RPBE run on Mo on the Si site at the (110) twin boundary in MnP-type NiSi, areal solute density 1.47 atoms/nm² (remark: not checked against measurements) finished: E_seg (best site, relative to the matching site in bulk NiSi, negative if bound) = -1.30 eV